* Ca2Ge3O8 (C2/m): r2SCAN volume 12 Å3/atom
* SbB3O6 (C2): r²SCANh volume 11 Å3/atom
* Ni3RhGa4 (R3): PBEsol volume 13 Å3/atom
* Tl<sub>2</sub>Ho<sub>6</sub>C (Fm-3m): r2SCAN volume 25 Å3/atom